| formula | symmetry | system | functional | remark | surface energy σ [J/m^2] |
|---|---|---|---|---|---|
| ordered Sn0.25Ge0.5Si0.25 (101) | I-42d, #122 | - | PBEsol | - | 0.96 |
| Ta3VCr7Al (10-10) | P3m1, #156 | without spin polarization | r2SCAN | - | 3.13 |
| Ti3Te2 (001) | I4/mmm, #139 | - | r2SCAN+rVV10 | - | 0.22 |
| ScB3O6 | C2 | (11-1) surface | r2SCAN | - | 0.75 |
| L12 YPd3 | Pm-3m | (110) surface | r2SCAN | - | 1.63 |
| Ca4As2S (100) | Fd-3m, #227 | - | r2SCAN+rVV10 | - | 0.69 |
| TiGeSi (021) | Cmcm, #63 | - | r2SCAN | - | 1.15 |
| A15 Ta3Sb (100) | - | - | r2SCAN+rVV10 | - | 2.67 |
| Cu2Cd3P10 | R3m | (11-20) surface | r2SCAN+rVV10 | - | 0.89 |
| Ti2AuAl (101) | I4/mmm, #139 | - | r2SCAN | - | 2.01 |
| NiAs-type ScTe (10-10) | - | - | r2SCAN | - | 0.64 |
| Sc3RhAl3Ge2 (11-20) | P-62m, #189 | - | r2SCAN+rVV10 | - | 1.61 |
| Ag3PS4 (101) | Pmn21, #31 | - | r2SCAN+rVV10 | - | 0.44 |
| La4Zn3Bi8 | I-42m | (101) surface | r2SCAN+rVV10 | - | 0.72 |
| FeNi9Ga2 (001) | P4/mmm, #123 | - | r2SCAN | - | 2.15 |
| FeCo6Ga3 | P21/m | (10-2) surface | r2SCAN | - | 1.86 |
| alpha-Na2PtO3 (001) | C2/c, #15 | - | r2SCAN | - | 1.14 |
| Cs3Fe2F9 (0001) | P63/mmc, #194 | - | r2SCAN+U | - | 0.16 |
| Nb5S8 (0001) | P312, #149 | - | r2SCAN | - | 0.06 |
| ordered BeTe0.5Se0.5 (102) | I-42d, #122 | - | r2SCAN+rVV10 | - | 0.62 |
| double perovskite Ca2ScTaO6 (001) | - | - | r2SCAN | - | 1.36 |
| Ta4CoBe (321) | I422, #97 | without spin polarization | r2SCAN | - | 2.89 |
| AlSn15O32 (001) | Fmmm, #69 | - | r2SCAN | - | 1.25 |
| SrIn2S4 (001) | Imma, #74 | - | r2SCAN | may be polar | 0.61 |